Computed values

We ran r2SCAN on Mg6CuIn2 (P-62m) and found that its unscreened plasma energy of free electrons is 5.67 eV, its least unscreened plasma energy over polarisations is 5.10 eV, its lowest plasmon is 11.39 eV, its plasmonic quality −ε1/ε2 at 633 nm is 1.1, its sunlight absorbed by an opaque piece is 21 % and its daylight through a 10 nm film is 16 %.